At the r²SCAN level, EuNiIn2 [Cmcm] shows an interband imaginary permittivity ε″ at 3 eV of 15 and an interband imaginary permittivity ε″ at 5 eV of 6.8.

At the r²SCAN level, SrBiO2I [Cmcm] shows an average Sr Bader charge of 1.61 e, an average Bi Bader charge of 1.79 e, an average O Bader charge of -1.32 e and an average I Bader charge of -0.77 e.